{"compound": "FeGa", "space_group": "P4/mmm", "system": "double counting: fixed, kelvin: 600", "method": "r2SCAN+DMFT at 600 K with a fixed double counting", "minimum of the magnetic-ion character at the VBM and at the CBM (DMFT, 0 if gapless or if the gap is set by a wide band) [%]": 0.00}